Within r2SCAN+rVV10, the reaction O-H* + IMe → O* and (IMe·H)* (IMe = 1,3-dimethylimidazol-2-ylidene) on a-SiO2 slab with 4.1 surface OH per nm² (1.45 nm² cell) (remark: one patch of a glass that a learned potential made; the reference surface relaxed to a lower form; the slab has a lower form) is found to have a length of the new H-C bond in the product of 1.10 Å.
Within LAK on r2SCAN geometries, an O atom (bonded to 3 In; 1.78 Å from the defect) at interstitial H (charge -1; as a hydroxyl; nearest metals Zn at 2.3 Å, Zn at 2.6 Å, Zn at 2.6 Å, In at 2.7 Å and Ga at 3.0 Å) in amorphous phase of In-Ga-Zn-O with 5:1:3 cation stoichiometry (remark: such values missed their lab check; a learned potential made the glass; it may ionize in a larger cell; metals trap two of the electrons, and in HSE06 such forms are almost never as stable as charge +1; the sign means little, as η is near 1) is found to have a ¹⁷O NMR quadrupolar coupling parameter C_Q of -3.58 MHz.
Within DFT-HSE06, InPd5P [P4/mmm, No. 123] (r2SCAN structure) is found to have a ρ₀λ product along a (constant mean free path approximation) of 37.6 ×10⁻¹⁶ Ω m², a (ρ₀λ)_c, constant mean free path of 23.6 ×10⁻¹⁶ Ω m² and a ρ×λ figure of merit (constant mean free path, from the isotropic average of the conductivity tensor) of 31.4 ×10⁻¹⁶ Ω m².
Zn on Ga's site in InGaZnO4 [P2/m] (Ga and Zn ordered in rows, charge 0, spin 1/2, about Cs symmetry, nucleus: O with 1 Zn at 2.00 Å and 3 In at 2.16 to 2.17 Å, 2.89 Å from the atom with the most spin, mean of 2 alike) was studied in DD-PBE0 on HSE06 geometries (remark: the sign means little, as η is near 1), where its C_Q(¹⁷O) equals -0.55 MHz.
Within ωB97M-V//ωB97X-D3(BJ), the gas-phase dissociation ZrCp(NMe2)3⁺ → ZrCp(NMe2)2 + NMe2⁺ (remark: not checked against measurements; a ground state's spin is unsure; the ion is taken intact, though it has a lower isomer) is found to have an E_diss at 0 K of 5.69 eV.
An O atom (bonded to 3 In and 1 Zn at 1.98 to 2.38 Å) in amorphous In-Ga-Zn oxide (In:Ga:Zn = 5:1:6) (defect-free, quenched sample 2) was studied in LAK on r2SCAN geometries (remark: such values missed their lab check; a learned potential made the glass), where its ¹⁷O NMR quadrupolar coupling parameter C_Q equals -1.64 MHz.
the gas-phase ion-pair formation e⁻ + SiMe3(vinyl) → SiMe2(vinyl)⁺ + CH3⁻ + e⁻ was studied in CCSD(T)//ωB97X-D3(BJ) (remark: not checked against measurements), where its thermochemical threshold at 0 K equals 10.00 eV.
Within ωB97X-D3(BJ), gaseous MoCpCl(CO)2 is found to have a total dipole moment of 5.04 D.